Simulation summary

r2SCAN with half a core hole run on a-InGaZnO4 obtained at a quenching rate of 3 K ps⁻¹, O atom (neighbours Ga at 1.83 Å (which has 4 O), Zn at 1.89 Å (4 O), Ga at 2.00 Å (4 O), In at 2.65 Å (6 O); 2.06 Å from the defect) at an O vacancy (charge +2; the missing O was bonded to 2 Ga and 1 Zn; nearest metals Ga at 1.9 Å, Zn at 1.9 Å, Ga at 2.0 Å, Zn at 3.2 Å and Zn at 3.3 Å), convolved with a 1 eV broadening function, energies calibrated on the observed peak of ZnO (remark: such values missed their lab check; a learned potential made the glass) finished: O K-edge onset energy (σ = 0.25 Mb) = 532.55 eV, intensity-weighted mean energy of the O K-edge absorption (528–548 eV) = 538.91 eV, O K-edge XAS peak position (1st of 2 peaks) = 535.0 eV, energy of the 2nd of 2 peaks in the O K-edge XANES = 543.6 eV
LAK with a full core hole on r2SCAN geometries run on amorphous phase of In-Ga-Zn-O with 3:1:2 cation stoichiometry, O atom (neighbours Ga at 1.83 Å (which has 5 O), Zn at 1.90 Å (4 O), In at 2.12 Å (6 O)), defect-free quenched configuration #4, spectral broadening 1 eV, measured ZnO peak used as the energy calibration standard (remark: such values missed their lab check; a learned potential made the glass) finished: O K-edge onset energy (σ = 0.25 Mb) = 532.01 eV, intensity-weighted mean energy of the O K-edge absorption (528–548 eV) = 538.84 eV, O K-edge XAS peak position (1st of 4 peaks) = 533.9 eV, energy of the 2nd of 4 peaks in the O K-edge XANES = 539.7 eV, O K-edge photoabsorption peak location (no. 3 of 4) = 543.8 eV, position of the 4th of 4 absorption peaks at the O K edge = 545.8 eV